Simulation summary

In experiments on unstrained SrIn2O4 (tunnel structure, Pnma), the band gap is 3.6 eV. HSE06 predicts that the strontium indium oxide SrIn$_{2}$O$_{4}$ (space group No. 62) (-1.2% [001] uniaxial strain) has a calculated VBM–CBM gap of 3.5 eV.